- IrNi (space group Pmmn): PBEsol polycrystalline Poisson's ratio ν (Hill average) 0.293, polycrystalline longitudinal elastic wave velocity vl 5.453 km s⁻¹, shear sound speed (polycrystalline) 2.949 km s⁻¹, θD^el 423.9 K
- Ag1 Cu4 Ta1 (space group F-43m, no. 216): HSE06 polycrystalline Poisson's ratio ν (Hill average) 0.294, polycrystalline longitudinal elastic wave velocity vl 4.821 km s⁻¹, shear sound speed (polycrystalline) 2.605 km s⁻¹, θD^el 364.1 K
- O6 Pd1 Sr2 Zr1 (space group Fm-3m, no. 225): HSE06 polycrystalline Poisson's ratio ν (Hill average) 0.264, polycrystalline longitudinal elastic wave velocity vl 7.169 km s⁻¹, shear sound speed (polycrystalline) 4.062 km s⁻¹, θD^el 574.0 K
- Nb6RhGa (space group Pm-3): PBEsol polycrystalline Poisson's ratio ν (Hill average) 0.314, polycrystalline longitudinal elastic wave velocity vl 5.835 km s⁻¹, shear sound speed (polycrystalline) 3.040 km s⁻¹, θD^el 396.2 K